r2SCAN+rVV10 predicts that the band of the torsion of OH bonded to Si (one mode per cell) at the reacting site after the step Hf-O-H* + HfCl4 → Hf-O-HfCl3* + HCl (earlier: HfCl4 binds at O-H and loses Cl as HCl, then H2O replaces the grafted group's Cl with OH, releasing HCl (three times)) on α-cristobalite SiO2(101) with 4.9 single silanols per nm² (1.6 nm² cell) (remark: such values missed their lab check in r2SCAN+rVV10; the product may have lower forms; less sure, as it couples to atoms that were held) has a harmonic wavenumber of 501 cm-1.